Crystal; Space group; Method; Distance to the next valence band of its spin [eV]
monoclinic Cu2F8Ti; C2/m; r2SCAN meta-GGA; 0.02